Relaxed structures from a DFT study of Zr(cyclo[CCHCHCHCH])(N(CH3)2)3 adsorbed on Al-terminated D023-ZrAl3(110)

They can include metastable forms and reference structures, such as a clean host or a free molecule. Learned potentials proposed many of the starting structures, and made any amorphous part.

A slab (Al110C11H22N3Zr31), relaxed in rev-vdW-DF2 with the first 80 atoms held:
177
Lattice="16.5987 0 0 -7.5872 14.7631 0 0 0 27.5" pbc="T T F"
Al 8.299 0 6
Al 15.389 0.738 6
Al 5.881 1.476 6
Al 12.971 2.215 6
Al 3.462 2.953 6
Al 10.552 3.691 6
Al 1.044 4.429 6
Al 8.134 5.167 6
Al -1.375 5.905 6
Al 5.715 6.643 6
Al -3.794 7.382 6
Al 3.296 8.12 6
Al 10.386 8.858 6
Al 0.878 9.596 6
Al 7.968 10.334 6
Al -1.541 11.072 6
Al 5.549 11.81 6
Al -3.959 12.549 6
Al 3.131 13.287 6
Al -6.378 14.025 6
Al 3.546 0.37 7.417
Zr 10.692 1.2 7.417
Zr 1.07 1.753 7.417
Al 8.216 2.583 7.417
Al -1.292 3.323 7.417
Zr 5.854 4.153 7.417
Zr 12.831 4.705 7.417
Al 3.379 5.535 7.417
Al 10.47 6.275 7.417
Zr 1.017 7.105 7.417
Zr 7.994 7.658 7.417
Al -1.458 8.488 7.417
Al 5.633 9.228 7.417
Zr -3.82 10.058 7.417
Zr 3.157 10.611 7.417
Al 10.303 11.441 7.417
Al 0.796 12.181 7.417
Zr 7.942 13.011 7.417
Zr -1.68 13.563 7.417
Al 5.466 14.393 7.417
Al 8.299 0 8.834
Al 15.389 0.738 8.834
Al 5.881 1.476 8.834
Al 12.971 2.215 8.834
Al 3.462 2.953 8.834
Al 10.552 3.691 8.834
Al 1.044 4.429 8.834
Al 8.134 5.167 8.834
Al -1.375 5.905 8.834
Al 5.715 6.643 8.834
Al -3.794 7.382 8.834
Al 3.296 8.12 8.834
Al 10.386 8.858 8.834
Al 0.878 9.596 8.834
Al 7.968 10.334 8.834
Al -1.541 11.072 8.834
Al 5.549 11.81 8.834
Al -3.959 12.549 8.834
Al 3.131 13.287 8.834
Al -6.378 14.025 8.834
Zr 3.488 0.276 10.25
Al 10.634 1.106 10.25
Al 1.127 1.846 10.25
Zr 8.273 2.676 10.25
Zr -1.349 3.229 10.25
Al 5.797 4.059 10.25
Al 12.889 4.799 10.25
Zr 3.436 5.629 10.25
Zr 10.413 6.182 10.25
Al 0.96 7.012 10.25
Al 8.051 7.752 10.25
Zr -1.401 8.582 10.25
Zr 5.576 9.134 10.25
Al -3.877 9.964 10.25
Al 3.214 10.704 10.25
Zr 10.36 11.534 10.25
Zr 0.738 12.087 10.25
Al 7.885 12.917 10.25
Al -1.623 13.657 10.25
Zr 5.523 14.487 10.25
Al 8.299 0.002 11.584
Al 5.886 1.476 11.583
Al 3.467 2.955 11.58
Al 1.043 4.424 11.579
Al -1.379 5.907 11.558
Al -3.792 7.383 11.645
Al 10.389 8.858 11.565
Al 7.966 10.331 11.578
Al 5.543 11.81 11.579
Al 3.128 13.29 11.586
Al 15.365 0.755 11.719
Al 12.983 2.21 11.723
Al 10.542 3.708 11.729
Al 8.157 5.158 11.726
Al 5.707 6.65 11.719
Al 3.321 8.108 11.719
Al 0.865 9.599 11.699
Al -1.533 11.066 11.694
Al -3.985 12.562 11.724
Al -6.384 14.03 11.691
Zr 1.078 1.769 13.048
Zr 1.029 7.083 13.033
Zr -3.823 10.052 13.049
Zr 7.908 13.002 13.033
Zr 10.679 1.19 13.055
Zr 5.86 4.138 13.05
Zr 12.854 4.731 13.062
Zr 8.009 7.674 13.052
Zr 3.161 10.613 13.051
Zr -1.699 13.575 13.054
Al -1.412 8.539 13.309
Al 10.349 11.556 13.318
Al 8.269 2.663 13.418
Al -1.335 3.236 13.405
Al 3.442 5.601 13.39
Al 10.47 6.256 13.402
Al 5.591 9.149 13.394
Al 0.734 12.072 13.374
Al 5.497 14.472 13.406
Al 3.471 0.239 13.515
Al 5.87 1.463 14.229
Al 3.471 2.944 14.224
Al 1.061 4.431 14.226
Al -1.344 5.88 14.18
Al 10.386 8.931 14.184
Al 7.958 10.345 14.222
Al 5.53 11.807 14.228
Al 3.111 13.283 14.237
Al 0.696 14.746 14.229
Al 5.718 6.644 14.546
Al -3.762 7.42 14.472
Al 3.334 8.089 14.537
Al -1.566 11.127 14.521
Al -6.447 14.044 14.478
Al 15.359 0.745 14.551
Al 12.976 2.22 14.554
Al 10.551 3.725 14.561
Al 8.171 5.173 14.558
Al 0.962 9.522 14.616
Al -4.038 12.443 14.738
H 10.278 11.028 16.344
N -3.793 7.673 16.474
C -1.056 10.532 16.468
H -0.183 8.426 16.619
C 0.001 9.502 16.597
Zr -3.275 9.923 16.555
H 11.269 6.199 16.71
H 10.681 7.877 16.655
N -4.403 11.906 16.662
H -1.744 7.174 16.788
C -0.423 11.73 16.946
H -6.367 12.72 16.897
H -0.863 12.726 16.901
H -2.876 5.826 17.036
C 11.501 7.235 17.02
C -5.828 11.758 17.007
C -2.739 6.914 17.181
C 1.144 10.105 17.199
C 0.886 11.475 17.374
H -2.753 13.056 17.368
H 2.06 9.581 17.47
H -4.338 13.848 17.536
C -3.808 12.879 17.607
H 1.595 12.217 17.737
H 11.504 7.267 18.122
H 10.648 11.437 18.056
H -2.751 7.137 18.262
H 11.542 9.493 18.549
N -2.96 9.865 18.59
H -3.874 12.516 18.646
H -0.933 10.207 19.03
C -4.222 9.612 19.266
C -1.884 10.033 19.544
H -4.191 8.685 19.875
H -4.502 10.445 19.944
H -1.78 9.134 20.186
H -2.076 10.89 20.221

A slab (Al110C11H22N3Zr31), relaxed in rev-vdW-DF2 with the first 80 atoms held:
177
Lattice="16.5987 0 0 -7.5872 14.7631 0 0 0 27.5" pbc="T T F"
Al 8.299 0 6
Al 15.389 0.738 6
Al 5.881 1.476 6
Al 12.971 2.215 6
Al 3.462 2.953 6
Al 10.552 3.691 6
Al 1.044 4.429 6
Al 8.134 5.167 6
Al -1.375 5.905 6
Al 5.715 6.643 6
Al -3.794 7.382 6
Al 3.296 8.12 6
Al 10.386 8.858 6
Al 0.878 9.596 6
Al 7.968 10.334 6
Al -1.541 11.072 6
Al 5.549 11.81 6
Al -3.959 12.549 6
Al 3.131 13.287 6
Al -6.378 14.025 6
Al 3.546 0.37 7.417
Zr 10.692 1.2 7.417
Zr 1.07 1.753 7.417
Al 8.216 2.583 7.417
Al -1.292 3.323 7.417
Zr 5.854 4.153 7.417
Zr 12.831 4.705 7.417
Al 3.379 5.535 7.417
Al 10.47 6.275 7.417
Zr 1.017 7.105 7.417
Zr 7.994 7.658 7.417
Al -1.458 8.488 7.417
Al 5.633 9.228 7.417
Zr -3.82 10.058 7.417
Zr 3.157 10.611 7.417
Al 10.303 11.441 7.417
Al 0.796 12.181 7.417
Zr 7.942 13.011 7.417
Zr -1.68 13.563 7.417
Al 5.466 14.393 7.417
Al 8.299 0 8.834
Al 15.389 0.738 8.834
Al 5.881 1.476 8.834
Al 12.971 2.215 8.834
Al 3.462 2.953 8.834
Al 10.552 3.691 8.834
Al 1.044 4.429 8.834
Al 8.134 5.167 8.834
Al -1.375 5.905 8.834
Al 5.715 6.643 8.834
Al -3.794 7.382 8.834
Al 3.296 8.12 8.834
Al 10.386 8.858 8.834
Al 0.878 9.596 8.834
Al 7.968 10.334 8.834
Al -1.541 11.072 8.834
Al 5.549 11.81 8.834
Al -3.959 12.549 8.834
Al 3.131 13.287 8.834
Al -6.378 14.025 8.834
Zr 3.488 0.276 10.25
Al 10.634 1.106 10.25
Al 1.127 1.846 10.25
Zr 8.273 2.676 10.25
Zr -1.349 3.229 10.25
Al 5.797 4.059 10.25
Al 12.889 4.799 10.25
Zr 3.436 5.629 10.25
Zr 10.413 6.182 10.25
Al 0.96 7.012 10.25
Al 8.051 7.752 10.25
Zr -1.401 8.582 10.25
Zr 5.576 9.134 10.25
Al -3.877 9.964 10.25
Al 3.214 10.704 10.25
Zr 10.36 11.534 10.25
Zr 0.738 12.087 10.25
Al 7.885 12.917 10.25
Al -1.623 13.657 10.25
Zr 5.523 14.487 10.25
Al 8.303 -0.001 11.575
Al 5.879 1.481 11.583
Al 3.459 2.954 11.568
Al -1.366 5.904 11.552
Al -3.795 7.384 11.576
Al 10.38 8.854 11.58
Al 7.965 10.334 11.585
Al 5.55 11.812 11.589
Al 3.134 13.28 11.582
Al 15.379 0.76 11.718
Al 12.962 2.22 11.666
Al 10.523 3.706 11.719
Al 1.048 4.426 11.662
Al 8.144 5.16 11.72
Al 5.694 6.652 11.725
Al 3.311 8.104 11.724
Al 0.867 9.602 11.719
Al -1.514 11.052 11.719
Al -3.95 12.54 11.674
Al -6.359 14.023 11.722
Zr 10.672 1.184 13.039
Zr 12.825 4.732 13.035
Zr 1.001 7.091 13.048
Zr -3.828 10.033 13.041
Zr -1.646 13.57 13.03
Zr 1.086 1.757 13.085
Zr 5.846 4.139 13.053
Zr 7.993 7.671 13.053
Zr 3.169 10.616 13.055
Zr 7.951 13.02 13.063
Al -1.337 3.248 13.335
Al 3.491 0.235 13.353
Al 8.257 2.655 13.404
Al 3.372 5.549 13.383
Al 10.415 6.209 13.405
Al -1.411 8.573 13.403
Al 5.584 9.149 13.421
Al 0.763 12.099 13.401
Al 5.516 14.482 13.36
Al 10.375 11.577 13.478
Al 5.886 1.462 14.229
Al 3.476 2.872 14.189
Al -1.389 5.926 14.165
Al 12.795 7.384 14.227
Al 10.377 8.875 14.224
Al 7.981 10.355 14.228
Al 5.565 11.826 14.238
Al 3.139 13.282 14.233
Al 0.717 14.759 14.228
Al 12.889 2.258 14.442
Al -3.869 12.504 14.442
Al 0.993 4.378 14.501
Al 3.301 8.08 14.549
Al 15.351 0.727 14.607
Al 10.524 3.708 14.554
Al 8.137 5.161 14.553
Al 5.676 6.636 14.553
Al 0.872 9.59 14.553
Al -1.507 11.061 14.551
Al -6.384 14.119 14.707
H -1.677 3.543 16.334
H 3.536 0.201 16.468
C 15.073 1.322 16.495
H 3.257 4.094 16.469
N 1.12 4.32 16.479
H 2.692 5.772 16.551
N -6.059 14.254 16.638
H -4.194 13.219 16.778
Zr 0.812 1.884 16.927
C 2.475 4.741 16.894
H -0.821 5.161 16.89
H 0.516 6.327 16.872
H 8.924 12.881 16.926
C 15.118 2.677 16.964
C -4.641 14.215 17.014
H 3.722 2.099 17.222
C 0.235 5.295 17.156
H -6.065 12.201 17.186
C -6.682 13.107 17.337
C 15.381 0.529 17.643
H 7.817 14.21 17.661
H 2.563 4.719 17.993
H -4.516 14.359 18.101
C 3.498 2.189 18.299
C -1.121 2.702 18.338
H 0.334 5.21 18.254
H -6.762 13.288 18.425
N 2.063 2.142 18.57
H 3.939 3.145 18.639
H 4.038 1.374 18.818
C 15.643 1.358 18.754
H -1.01 3.583 18.965
H 15.908 1.016 19.753
C 1.86 2.371 19.992
H 0.8 2.452 20.245
H 2.356 3.309 20.312
H 2.303 1.555 20.598

A slab (Al110C11H22N3Zr31), relaxed in rev-vdW-DF2 with the first 80 atoms held:
177
Lattice="16.5987 0 0 -7.5872 14.7631 0 0 0 27.5" pbc="T T F"
Al 8.299 0 6
Al 15.389 0.738 6
Al 5.881 1.476 6
Al 12.971 2.215 6
Al 3.462 2.953 6
Al 10.552 3.691 6
Al 1.044 4.429 6
Al 8.134 5.167 6
Al -1.375 5.905 6
Al 5.715 6.643 6
Al -3.794 7.382 6
Al 3.296 8.12 6
Al 10.386 8.858 6
Al 0.878 9.596 6
Al 7.968 10.334 6
Al -1.541 11.072 6
Al 5.549 11.81 6
Al -3.959 12.549 6
Al 3.131 13.287 6
Al -6.378 14.025 6
Al 3.546 0.37 7.417
Zr 10.692 1.2 7.417
Zr 1.07 1.753 7.417
Al 8.216 2.583 7.417
Al -1.292 3.323 7.417
Zr 5.854 4.153 7.417
Zr 12.831 4.705 7.417
Al 3.379 5.535 7.417
Al 10.47 6.275 7.417
Zr 1.017 7.105 7.417
Zr 7.994 7.658 7.417
Al -1.458 8.488 7.417
Al 5.633 9.228 7.417
Zr -3.82 10.058 7.417
Zr 3.157 10.611 7.417
Al 10.303 11.441 7.417
Al 0.796 12.181 7.417
Zr 7.942 13.011 7.417
Zr -1.68 13.563 7.417
Al 5.466 14.393 7.417
Al 8.299 0 8.834
Al 15.389 0.738 8.834
Al 5.881 1.476 8.834
Al 12.971 2.215 8.834
Al 3.462 2.953 8.834
Al 10.552 3.691 8.834
Al 1.044 4.429 8.834
Al 8.134 5.167 8.834
Al -1.375 5.905 8.834
Al 5.715 6.643 8.834
Al -3.794 7.382 8.834
Al 3.296 8.12 8.834
Al 10.386 8.858 8.834
Al 0.878 9.596 8.834
Al 7.968 10.334 8.834
Al -1.541 11.072 8.834
Al 5.549 11.81 8.834
Al -3.959 12.549 8.834
Al 3.131 13.287 8.834
Al -6.378 14.025 8.834
Zr 3.488 0.276 10.25
Al 10.634 1.106 10.25
Al 1.127 1.846 10.25
Zr 8.273 2.676 10.25
Zr -1.349 3.229 10.25
Al 5.797 4.059 10.25
Al 12.889 4.799 10.25
Zr 3.436 5.629 10.25
Zr 10.413 6.182 10.25
Al 0.96 7.012 10.25
Al 8.051 7.752 10.25
Zr -1.401 8.582 10.25
Zr 5.576 9.134 10.25
Al -3.877 9.964 10.25
Al 3.214 10.704 10.25
Zr 10.36 11.534 10.25
Zr 0.738 12.087 10.25
Al 7.885 12.917 10.25
Al -1.623 13.657 10.25
Zr 5.523 14.487 10.25
Al -1.372 5.899 11.547
Al 5.881 1.479 11.584
Al 3.458 2.957 11.564
Al 1.05 4.43 11.645
Al -3.793 7.382 11.58
Al 10.379 8.852 11.58
Al 7.963 10.33 11.581
Al 5.543 11.813 11.586
Al 3.132 13.286 11.589
Al 0.718 14.76 11.581
Al 15.392 0.759 11.673
Al 13 2.199 11.715
Al 10.538 3.694 11.727
Al 8.148 5.156 11.722
Al 5.695 6.651 11.724
Al 3.309 8.105 11.725
Al 0.864 9.604 11.719
Al -1.519 11.058 11.719
Al -3.957 12.546 11.689
Al -6.358 14.024 11.723
Zr 0.994 7.092 13.046
Zr -3.834 10.039 13.041
Zr 7.932 13.015 13.042
Zr -1.66 13.573 13.043
Zr 10.698 1.189 13.065
Zr 1.08 1.773 13.101
Zr 5.847 4.137 13.053
Zr 12.83 4.712 13.05
Zr 7.992 7.666 13.053
Zr 3.165 10.619 13.055
Al -1.305 3.326 13.231
Al 5.496 14.455 13.298
Al 3.468 0.227 13.43
Al 8.268 2.658 13.414
Al 3.374 5.555 13.383
Al 10.417 6.2 13.408
Al -1.413 8.589 13.397
Al 5.579 9.145 13.413
Al 0.757 12.101 13.402
Al 10.358 11.563 13.458
Al 8.312 -0.001 14.23
Al 5.886 1.466 14.23
Al 3.482 2.887 14.188
Al -1.406 5.964 14.161
Al 12.789 7.383 14.226
Al 10.373 8.867 14.224
Al 7.971 10.346 14.224
Al 5.555 11.809 14.24
Al 3.134 13.282 14.246
Al 15.377 0.753 14.412
Al 0.989 4.42 14.478
Al -3.902 12.503 14.475
Al 12.971 2.21 14.589
Al 10.546 3.7 14.574
Al 8.139 5.161 14.557
Al 5.674 6.636 14.555
Al 3.293 8.082 14.553
Al 0.871 9.592 14.552
Al -1.516 11.064 14.553
Al -6.454 14.074 14.708
C 14.498 1.735 16.113
H -1.883 3.945 16.283
N 1.031 4.336 16.449
H 3.138 3.917 16.5
H 2.72 5.641 16.593
N -6.451 14.215 16.642
Zr 0.47 1.923 16.721
H 8.322 13.109 16.712
C 14.821 2.98 16.771
H -0.829 5.365 16.82
H -4.364 14.639 16.768
C 2.405 4.627 16.912
H 0.621 6.369 16.944
H 6.944 14.437 16.987
C 14.701 0.737 17.132
C 0.219 5.358 17.145
H -4.801 12.941 17.075
H 3.485 1.896 17.194
C -5.122 13.994 17.232
H 9.747 12.218 17.26
C 9.26 13.212 17.27
H 2.458 4.58 18.012
C 15.177 2.746 18.117
C 3.177 1.986 18.248
H 0.245 5.196 18.239
C 15.145 1.337 18.327
H 9.043 13.47 18.324
H -5.136 14.171 18.321
N 1.724 2.017 18.395
H 3.639 2.907 18.648
H 3.623 1.136 18.799
H -1.183 3.503 18.861
H 15.383 0.813 19.251
C 1.418 2.165 19.809
H 0.341 2.221 19.997
H 1.881 3.084 20.222
H 1.823 1.315 20.395

A slab (Al110C11H22N3Zr31), relaxed in rev-vdW-DF2 with the first 80 atoms held:
177
Lattice="16.5987 0 0 -7.5872 14.7631 0 0 0 27.5" pbc="T T F"
Al 8.299 0 6
Al 15.389 0.738 6
Al 5.881 1.476 6
Al 12.971 2.215 6
Al 3.462 2.953 6
Al 10.552 3.691 6
Al 1.044 4.429 6
Al 8.134 5.167 6
Al -1.375 5.905 6
Al 5.715 6.643 6
Al -3.794 7.382 6
Al 3.296 8.12 6
Al 10.386 8.858 6
Al 0.878 9.596 6
Al 7.968 10.334 6
Al -1.541 11.072 6
Al 5.549 11.81 6
Al -3.959 12.549 6
Al 3.131 13.287 6
Al -6.378 14.025 6
Al 3.546 0.37 7.417
Zr 10.692 1.2 7.417
Zr 1.07 1.753 7.417
Al 8.216 2.583 7.417
Al -1.292 3.323 7.417
Zr 5.854 4.153 7.417
Zr 12.831 4.705 7.417
Al 3.379 5.535 7.417
Al 10.47 6.275 7.417
Zr 1.017 7.105 7.417
Zr 7.994 7.658 7.417
Al -1.458 8.488 7.417
Al 5.633 9.228 7.417
Zr -3.82 10.058 7.417
Zr 3.157 10.611 7.417
Al 10.303 11.441 7.417
Al 0.796 12.181 7.417
Zr 7.942 13.011 7.417
Zr -1.68 13.563 7.417
Al 5.466 14.393 7.417
Al 8.299 0 8.834
Al 15.389 0.738 8.834
Al 5.881 1.476 8.834
Al 12.971 2.215 8.834
Al 3.462 2.953 8.834
Al 10.552 3.691 8.834
Al 1.044 4.429 8.834
Al 8.134 5.167 8.834
Al -1.375 5.905 8.834
Al 5.715 6.643 8.834
Al -3.794 7.382 8.834
Al 3.296 8.12 8.834
Al 10.386 8.858 8.834
Al 0.878 9.596 8.834
Al 7.968 10.334 8.834
Al -1.541 11.072 8.834
Al 5.549 11.81 8.834
Al -3.959 12.549 8.834
Al 3.131 13.287 8.834
Al -6.378 14.025 8.834
Zr 3.488 0.276 10.25
Al 10.634 1.106 10.25
Al 1.127 1.846 10.25
Zr 8.273 2.676 10.25
Zr -1.349 3.229 10.25
Al 5.797 4.059 10.25
Al 12.889 4.799 10.25
Zr 3.436 5.629 10.25
Zr 10.413 6.182 10.25
Al 0.96 7.012 10.25
Al 8.051 7.752 10.25
Zr -1.401 8.582 10.25
Zr 5.576 9.134 10.25
Al -3.877 9.964 10.25
Al 3.214 10.704 10.25
Zr 10.36 11.534 10.25
Zr 0.738 12.087 10.25
Al 7.885 12.917 10.25
Al -1.623 13.657 10.25
Zr 5.523 14.487 10.25
Al -1.372 5.898 11.547
Al 5.881 1.48 11.584
Al 3.457 2.956 11.565
Al 1.05 4.43 11.645
Al -3.793 7.382 11.58
Al 10.379 8.852 11.58
Al 7.963 10.33 11.581
Al 5.543 11.813 11.586
Al 3.132 13.286 11.589
Al 0.718 14.76 11.581
Al 15.391 0.758 11.673
Al 13 2.198 11.715
Al 10.538 3.694 11.727
Al 8.148 5.156 11.722
Al 5.694 6.651 11.724
Al 3.309 8.105 11.725
Al 0.864 9.604 11.719
Al -1.519 11.058 11.719
Al -3.957 12.546 11.688
Al -6.358 14.024 11.723
Zr 0.994 7.092 13.045
Zr -3.834 10.039 13.041
Zr 7.932 13.015 13.042
Zr -1.66 13.573 13.043
Zr 10.698 1.189 13.065
Zr 1.08 1.774 13.1
Zr 5.846 4.137 13.053
Zr 12.83 4.711 13.051
Zr 7.992 7.666 13.053
Zr 3.165 10.619 13.055
Al -1.306 3.325 13.232
Al 5.496 14.454 13.297
Al 3.468 0.228 13.428
Al 8.267 2.658 13.414
Al 3.374 5.555 13.383
Al 10.417 6.199 13.408
Al -1.413 8.589 13.397
Al 5.579 9.145 13.413
Al 0.756 12.101 13.402
Al 10.358 11.563 13.459
Al 8.312 -0.001 14.23
Al 5.885 1.466 14.23
Al 3.481 2.887 14.19
Al -1.407 5.964 14.161
Al 12.789 7.383 14.226
Al 10.373 8.866 14.224
Al 7.971 10.346 14.224
Al 5.555 11.809 14.24
Al 3.134 13.282 14.246
Al 15.379 0.752 14.412
Al 0.987 4.42 14.478
Al -3.901 12.503 14.474
Al 12.971 2.207 14.589
Al 10.546 3.699 14.574
Al 8.139 5.16 14.557
Al 5.674 6.636 14.555
Al 3.292 8.081 14.553
Al 0.871 9.592 14.552
Al -1.516 11.064 14.553
Al -6.454 14.075 14.707
C 14.499 1.726 16.114
H -1.894 3.936 16.294
N 1.022 4.339 16.449
H 3.132 3.937 16.503
H 2.7 5.656 16.597
N -6.435 14.225 16.642
Zr 0.471 1.923 16.723
H 8.35 13.099 16.738
H -4.353 14.676 16.748
C 14.815 2.97 16.777
H -0.844 5.359 16.812
C 2.393 4.64 16.914
H 0.6 6.368 16.945
H 6.958 14.423 16.977
C 14.708 0.723 17.128
C 0.201 5.356 17.143
H -4.764 12.972 17.057
H 3.488 1.928 17.204
C -5.098 14.021 17.218
H 9.79 12.225 17.272
C 9.294 13.215 17.284
H 2.443 4.592 18.014
C 15.174 2.731 18.123
H 0.222 5.19 18.236
C 15.149 1.321 18.326
C 3.176 2.009 18.258
H 9.087 13.474 18.339
H -5.105 14.196 18.307
N 1.722 2.024 18.4
H 3.627 2.933 18.664
H 3.629 1.162 18.806
H -1.19 3.485 18.869
H 15.39 0.793 19.246
C 1.412 2.16 19.814
H 0.334 2.203 20.001
H 1.865 3.081 20.235
H 1.825 1.31 20.396
